Calculated properties

| compound | space group | system | functional | remark | result |
|---|---|---|---|---|---|
| hydroxylated alpha-phase Al2O3 (0001) with 15.3 × 10¹⁴ bridging OH groups per cm² | - | O atom (in CH3AlClO3; bonded to O and Al; accepting an H bond from O) of the adsorbed product of the step O-AlMeCl* + O3 → O-AlCl(OOOMe)* (earlier: AlMe2Cl monomer binds at O-H and loses Me as CH4), coverage 0.73 per nm² | r²SCAN+rVV10 | the product may have lower forms | bond distance R(O–O) 1.42 angstrom; length of the O–Al bond 1.87 angstrom; r(H···A) as hydrogen-bond acceptor from O–H 1.96 angstrom; height z (z = 0 at the top heavy atom of the adsorbate-free surface) 2.2 angstrom |
| amorphous Si3N4 (F: 4.3 nm⁻², NH: 4.3 nm⁻²) | - | O atom (in O2; bonded to O) of reacted O3 (split into O (on N) and O2 (on Si)), coverage 0.86 per nm² | r²SCAN+rVV10 | one small patch, and a learned potential made the glass; the surface is metastable, as it has a lower form; other products may be lower | bond distance R(O–O) 1.38 angstrom; height z (z = 0 at the top heavy atom of the adsorbate-free surface) 0.6 angstrom |
| hexagonal lanthana | P-3m1 | point defect O_i, charge 0, at a 6-fold site of O, Ci but nearly C2h symmetry | RPBE at r²SCAN's lattice | - | O–O bond length at the defect 1.466 angstrom |
| pristine monoclinic HfO2(001) | - | surface O atom (bonded to O and 2 Hf; level with the adsorbate-free surface's top heavy atom; one of 2 alike) beside reacted F2 (split into 2 × F (on Hf)), coverage 0.95 per nm² | r²SCAN+rVV10 | the surface is metastable, as it has a lower form; other products may be lower | bond distance R(O–O) 1.48 angstrom; smallest bond length d(O–Hf) 2.09 angstrom; d_max(O–Hf) 2.25 angstrom |
| α-cristobalite SiO2(101) with a surface NH2 density of 4.9 nm⁻² | - | O atom (in O2; bonded to O; accepting an H bond from N) of reacted O3 (split into H2NO (with NH2 from the slab, with no bond to the surface) and O2 (on Si)), coverage 0.61 per nm² | r²SCAN+rVV10 | one of several forms of this termination; the surface is metastable, as it has a lower form; other products may be lower | bond distance R(O–O) 1.42 angstrom; r(H···A) as hydrogen-bond acceptor from N–H 2.01 angstrom; height z (z = 0 at the top heavy atom of the adsorbate-free surface) 0.8 angstrom |